With rVV10, we obtain for a neutral missing Mo atom (site 2 of 4) in ordered MoS1.75Te0.25 [Cm] (24-atom cell, from the pure elements) a defect formation energy of 4.52 eV. Calculations on a neutral Zn vacancy (site 4 of 4) in Zn7SSe6 [Imm2] (28-atom cell, from the pure elements) with DFT (r2SCAN) yield a defect formation energy of 3.70 eV. Calculations on a neutral missing Y atom in YAgZrS4 [Imma] (28-atom cell, from the pure elements) with DFT (r2SCAN) yield a defect formation energy of 9.44 eV. With r²SCAN+SOC, we obtain for a neutral missing Pt atom in PtCu2Al2 [P3m1] (30-atom cell, from the pure elements) (remark: doubtful: it includes the strain energy of another functional's geometry) a defect formation energy of 3.12 eV. With SevenNet-l3i5 (machine-learned potential), we obtain for neutral antisite Pb on the Tl sublattice in Tl2PbHfSe4 [C2/c] (32-atom cell, from the pure elements) a defect formation energy of 0.21 eV. With r²SCAN+SOC, we obtain for a neutral missing Mo atom (site 2 of 4) in ordered MoS0.25Se1.25Te0.5 [P1] (24-atom cell, from the pure elements) (remark: doubtful: it includes the strain energy of another functional's geometry) a defect formation energy of 3.84 eV. With hybrid DFT (HSE06), we obtain for neutral interstitial Ag in Ag2GeTe3 [Cm] (30-atom cell, from the pure elements) (remark: doubtful: it includes the strain energy of another functional's geometry) a defect formation energy of 0.38 eV. With r²SCAN+rVV10, we obtain for a neutral Te-on-Ti antisite (9-fold site) in Ti3Te2 [I4/mmm] (45-atom cell, Ti-rich) a defect formation energy of 2.09 eV. Calculations on a neutral missing Pd atom (site 1 of 2) in Pd6InSb [P-6m2] (24-atom cell, from the pure elements) with DFT (PBEsol) yield a defect formation energy of 1.08 eV. With DFT (PBEsol), we obtain for a neutral missing Sb atom in FePd5Sb [P4/mmm] (28-atom cell, from the pure elements) a defect formation energy of 3.54 eV. With AM05, we obtain for a neutral missing In atom (site 3 of 8) in ordered InP0.375As0.25Sb0.375 [Cm] (48-atom cell, from the pure elements) (remark: doubtful: it includes the strain energy of another functional's geometry) a defect formation energy of 3.33 eV. Calculations on a neutral missing C atom in NbMo3C2N2 [P-6m2] (32-atom cell, from the pure elements) with hybrid DFT (HSE06) (remark: doubtful: it includes the strain energy of another functional's geometry) yield a defect formation energy of 1.77 eV. Calculations on neutral antisite Au on the Pd sublattice in PdAu2Ag5 [Pbam] (32-atom cell, from the pure elements) with DFT (r2SCAN) yield a defect formation energy of 0.22 eV. Calculations on neutral antisite Ti on the Hf sublattice in Hf2Ti4In2C [I4/mmm] (36-atom cell, from the pure elements) with DFT (PBEsol) yield a defect formation energy of 0.01 eV. With DFT (r2SCAN), we obtain for a neutral missing Y atom (next to 3 S and 3 Te) in Y3Te2S2 [P-1] (35-atom cell, from the pure elements) a defect formation energy of 2.99 eV. Calculations on neutral interstitial O in Sr2MoAlO6 [Fm-3m] (40-atom cell, from the pure elements) with rev-vdW-DF2 (remark: doubtful: it includes the strain energy of another functional's geometry) yield a defect formation energy of 0.89 eV.